Crystal	Case	Method	Remark	Result
hydroxylated (101) surface of α-cristobalite SiO2, 4.9 OH nm⁻², all single silanols	reaction O-HfCl3* + Me2NNH2 → O-HfCl2(NHNMe2)* + HCl (co-reactant's ligand exchange; following O-H* + HfCl4 → O-HfCl3* + HCl; the grafted Hf is bonded to one O and one OH of the surface), 1.63 nm² simulation cell	transition-state theory on RPBE//r²SCAN+rVV10	r2SCAN+rVV10 missed its lab check on barriers; a barrierless path may exist; a lower path may exist; the products lie above the transition state; the saddle may be that of another motion	log rate (base 10, s⁻¹ per free site) with the gas at 1 Torr as the initial state, at 100 °C -8.5; log rate (base 10, s⁻¹ per free site) with the gas at 1 Torr as the initial state, at 200 °C -6.4; log rate (base 10, s⁻¹ per free site) with the gas at 1 Torr as the initial state, at 300 °C -5.1; log rate (base 10, s⁻¹ per free site) with the gas at 1 Torr as the initial state, at 400 °C -4.1
Si(100)-(2×1):H with one H per dimer atom	etch step (*Si)2(*SiH)SiF + HF(g) → (*Si)2SiF2 + *SiH2 (HF breaking the Si-Si dimer bond; doped with As; As in place of a subsurface Si, two bonds from the site), lateral cell size: 1.18 nm²	transition-state theory on RPBE//r²SCAN+rVV10	r2SCAN+rVV10 missed its lab check on barriers; a state is metallic, and so sensitive to the k-mesh; for very heavy doping, and the dopant's effect is uncertain by about 0.1 eV	log10 of the rate of passage through the TS in s⁻¹ per free site from the gas-phase reactant at 1 Torr and 25 °C -20.6; log10 of the rate of passage through the TS in s⁻¹ per free site from the gas-phase reactant at 1 Torr and 250 °C -10.4; log10 of the rate of passage through the TS in s⁻¹ per free site from the gas-phase reactant at 1 Torr and 600 °C -4.9